Calculated properties

r2SCAN+rVV10 with HSE06 band edges predicts that the single-layer α-In₂Se₃ (octahedral In down)/CoSi₂(111) interface (remark: the sheet didn't stay whole; this method failed a lab check: a barrier's change between two contacts, against spectra) has an n-type Schottky barrier of -0.385 eV and a p-type Schottky barrier of 1.92 eV.
r2SCAN+rVV10 with HSE06 band edges predicts that P6222 NbSi2(0001) on P212121 BaSiO3(001) (remark: this method failed a lab check: a barrier's change between two metals on one substrate) has an n-type Schottky barrier of 1.30 eV and a p-type Schottky barrier of 5.16 eV.
r2SCAN+rVV10 with HSE06 band edges gives the single-layer PtSe₂/NiSi₂(111) interface (remark: this method failed a lab check: a barrier's change between two contacts, against spectra) an n-type Schottky barrier of 0.630 eV and a p-type Schottky barrier of 1.11 eV.
r2SCAN+rVV10 with HSE06 band edges predicts that InGaZnO₄(11-20) covered by NiSi₂(110), coincidence cell 2 (remark: this method failed a lab check: a barrier's change between two metals on one substrate) has an n-type Schottky barrier of 0.0233 eV and a p-type Schottky barrier of 2.96 eV.
r2SCAN with HSE06 band edges gives SiGe(110) covered by Ni an n-type Schottky barrier of 0.636 eV and a p-type Schottky barrier of 0.398 eV.
r2SCAN with HSE06 band edges predicts that AlGaAs₂(110) covered by Y (remark: this method failed a lab check: a barrier's change between two contacts on one III–V crystal; this method failed a lab check: a barrier's change between two nitrides or other such compounds on Si or Ge) has an n-type Schottky barrier of 0.584 eV and a p-type Schottky barrier of 1.15 eV.
r2SCAN+rVV10 with HSE06 band edges gives Im-3m Mo(110) on F-43m GaAs(110) (remark: this method failed a lab check: a barrier's change between two metals on one substrate) an n-type Schottky barrier of 0.478 eV and a p-type Schottky barrier of 0.828 eV. Experiment gives Mo on GaAs a Schottky barrier for electrons of 1.04 eV (300 K, n-type, highest reported value) and a Schottky barrier for holes of 0.575 eV (p++ heavily doped).
r2SCAN with HSE06 band edges gives CdTe(110) covered by NiSi₂ (remark: this method failed a lab check: a barrier's change between two contacts on one III–V crystal; this method failed a lab check: a barrier's change between two nitrides or other such compounds on Si or Ge) an n-type Schottky barrier of 0.369 eV and a p-type Schottky barrier of 0.875 eV.
r2SCAN+rVV10 with HSE06 band edges gives monolayer SnSe2 on AuIn2(111) (remark: this method failed a lab check: a barrier's change between two contacts, against spectra) an n-type Schottky barrier of 0.0452 eV and a p-type Schottky barrier of 1.39 eV.
r2SCAN+rVV10 with HSE06 band edges gives Pnma Ni2Ge(001) on Fm-3m BaO(100) (remark: this method failed a lab check: a barrier's change between two metals on one substrate) an n-type Schottky barrier of 0.919 eV and a p-type Schottky barrier of 2.31 eV.
r2SCAN+rVV10 with HSE06 band edges gives ScAlO₃(100) covered by YNi₂(110) (remark: this method failed a lab check: a barrier's change between two metals on one substrate) an n-type Schottky barrier of 1.98 eV and a p-type Schottky barrier of 4.55 eV.
r2SCAN+rVV10 with HSE06 band edges predicts that NiO(100) covered by CuAl(001) (remark: this method failed a lab check: a barrier's change between two metals on one substrate) has an n-type Schottky barrier of 1.81 eV and a p-type Schottky barrier of 2.82 eV.